Computed values

formula & symmetry & method & CBM effective mass [m₀] \\
\hline
HgMg3S3Se & R3m & r²SCAN+D3(BJ) & 0.22 \\
cubic MgZnIn$_{2}$F$_{6}$ & No. 225 & r2SCAN & 0.43 \\